- Mo/o-Hf0.5Zr0.5O2/Mo stack in short circuit ((001)-oriented Pca2_1 film, (110)-oriented metal), 8 cation planes thick, ordered alloy, bcc Mo strained to fit the film, abrupt single-domain model, polarization counted from cubic fluorite, with 1 O removed for each outermost cation at its top interface, polarized toward the top interface: TASK on r2SCAN+rVV10 geometries (remark: the same calculation in HSE06 missed its lab check) electron barrier (interface that the polarization points away from) 1.73 eV, electron barrier (interface that the polarization points toward) 0.52 eV, hole barrier (interface that the polarization points away from) 3.58 eV, hole barrier (interface that the polarization points toward) 4.78 eV
- indium zinc oxide (amorphous, 1 In per 5 Zn), O atom (neighbours Zn at 1.88 Å (which has 3 O), Zn at 1.95 Å (4 O), Zn at 1.97 Å (4 O); 2.62 Å from the defect) at interstitial H (charge 0; as H on metal; nearest metals Zn at 1.7 Å, Zn at 1.7 Å, Zn at 2.4 Å, Zn at 2.5 Å and Zn at 2.9 Å): r2SCAN (remark: a learned potential made the glass; the structure isn't a minimum in HSE06; this form is never the stable one in HSE06) net s spin on the atom (in its PAW sphere) 0.002 electrons, net p spin on the atom (in its PAW sphere) 0.083 electrons
- bare W(110) surface, C atom (bonded to H, N and C, and to W of the surface; one of 2 alike) of intact adsorbed 1,3-dimethylimidazol-2-ylidene, coverage 0.88 per nm²: RPBE ΔSCF on r2SCAN+rVV10 geometries (remark: its lab check passed, but had no case like this) core-level C 1s binding energy (from the Fermi level, calibrated to one measured line) 285.24 eV
- amorphous SiO2 (low density), one NH3 molecule, at one cell's bottleneck, centred 2.79 Å from the nearest atom of the undisturbed glass, closest contact H to O 2.28 Å, at the transition state: r2SCAN+rVV10 (remark: the glass is a bond-switching model; what the saddle joins is unconfirmed; the top is approximate, as no saddle converged) Bader charge of the molecule 0.01 e, longest bond length in the molecule 1.017 Å, largest displacement of an atom of the glass 0.36 Å, strain energy of the glass 0.06 eV
- amorphous Si3N4 with 4.3 NH2 and 4.3 NH per 100 Å² of surface, reaction N-H* + TaCl5 → N-TaCl4* + HCl, 1.16 nm² cell, gas at 10 Pa: transition-state theory on rev-vdW-DF2//r2SCAN+rVV10 (remark: this method missed its lab check on sticking probabilities; its edge-sharing tetrahedra may be unusually reactive; one patch of a glass that a learned potential made; the adsorbed by-product has given its proton to another atom; the slab has a lower form) log10 of the reverse rate constant in s⁻¹ (250 °C) 8.2
- gaseous Ga(tBu)3, name: tris(tert-butyl)gallium: B2GP-PLYP-D3(BJ)//ωB97X-D3(BJ) (remark: not checked against measurements) adiabatic ionization energy 7.21 eV, adiabatic electron affinity 0.27 eV, anion vertical detachment energy 0.90 eV
- an O vacancy with added N near the interface of amorphous SiO2 on amorphous InGaZnO4, 0.8 Å into the amorphous InGaZnO4 from interface 1: HSE06 (remark: one site in one model) net spin moment (charge state 0) 1 μB, length of the N atom's shortest bond, to Si (charge state 0) 1.781 Å, intrinsic atomic orbital (IAO) charge of the N atom (charge state 0) -0.68 e, largest Hirshfeld spin of one atom, on N (charge state 0) 0.79 μB
- Si–Si bond rupture in aqueous medium with F⁻ as the etching species (silicon represented by the cluster SiHF2–SiH3), 3 further explicit waters, etchant at 1 mol/L, associative path: ωB97M-V/SMD//B3LYP-D4 (remark: this method missed its lab check) Gibbs energy of the third intermediate relative to the separated reactants (with the bond broken and a new group on the center, 25 °C) 27.4 kJ/mol, Gibbs energy of the product complex relative to the separated reactants (25 °C) -135.8 kJ/mol
- gas-phase dipolar dissociation e⁻ + BH2(OH2) → BH2⁻ + H2O⁺ + e⁻: B2GP-PLYP-D3(BJ)//ωB97X-D3(BJ) (remark: not checked against measurements; a ground state's spin is unsure; the neutral has a lower form) thermochemical threshold energy at 0 K 12.83 eV
- Ta(NtBu)(NEt2)3 adsorbed on bare Ir(111), coverage 0.63 per nm², intact: vdW-DF2 (remark: the same calculation in r2SCAN+rVV10 missed its lab check) adsorption energy (negative if bound) -0.63 eV
- surface dissociation step Al(CH2CHCH2)Cl* + * → Al(CH2CHCH2)* + Cl* on Al/Ir-terminated IrAl(110): rev-vdW-DF2 Al-Cl distance in the transition state (breaking bond) 2.69 Å, magnitude of the transition state's imaginary frequency (rigid slab) 91 cm-1, net Bader charge on the adsorbate in the transition state 0.58 e, zero-point correction to the forward barrier -0.02 eV
- aqueous reaction with reactants SiF2(SiH3)2 and HOCl and products HCl and SiF2(SiH3)(OSiH3), undissociated molecules at 1 mol/L in pure water, no explicit solvent: ωB97M-V/SMD//B3LYP-D4 (remark: checked against only a few measurements) Gibbs energy of reaction at 25 °C -464.9 kJ/mol, electronic energy of reaction -470.5 kJ/mol
- decomposition of surface-bound SiC to atomic C and Si on the aluminum-terminated (100) facet of RuAl: r2SCAN+rVV10//rev-vdW-DF2 (remark: the same calculation in rev-vdW-DF2 missed its lab check) activation barrier from the adsorbed reactant 1.14 eV
- reaction MoO(acac)2* → MoO(acac)* + acac* on Mo(110), acac: acetylacetonate: rev-vdW-DF2 (remark: this method missed its lab check; the barrier may be far too high, as the path may not begin at the reactant's lowest pose) activation barrier from the adsorbed reactant 0.50 eV
- gas-phase dissociative ionization e⁻ + GeMe2 → GeMe + CH3⁺ + 2 e⁻: r2SCAN-D4//ωB97X-D3(BJ) (remark: not checked against measurements; a structure keeps a stray imaginary mode) thermochemical threshold energy at 0 K 12.68 eV
- Si(110), with one H on each top Si atom, reaction Si-H* + BCl3 → Si-BCl2* + HCl, 1.25 nm² cell: optB88-vdW//r2SCAN+rVV10 (remark: r2SCAN+rVV10 missed its lab check on barriers) activation barrier (from the adsorbed state) 1.92 eV, transition-state energy (relative to the separated reactants) 1.54 eV